Computed values

Q: What does HSE06-D3(BJ)//r²SCAN+rVV10 give for the reaction Mo(PhEt)2 → Mo(PhEt)* + PhEt (with further changes of bonds; Mo(PhEt)2 = bis(ethylbenzene)molybdenum) on Si(100)-(2×1):H with one H per dimer atom (1.18 nm² cell) (remark: not checked against measurements; a structure isn't fully relaxed; other bonds change too)?
A: The E(separated products) − E(separated reactants) is -0.53 eV.